Simulation summary

compound & system & theory & remark & stable charge with the Fermi level at the VBM of Si0.75Ge0.25 [e] & stable charge with the Fermi level at the CBM of Si0.75Ge0.25 [e] \\
\hline
a Si dangling bond (backed by two Si and one Ge) near the interface of nitrided SiO2 on Si0.75Ge0.25(110) strained to Si & 1.0 Å into the Si0.75Ge0.25 from interface 2 & HSE06 & one site in one model; shallow levels aren't counted & 0.00 & -1 \\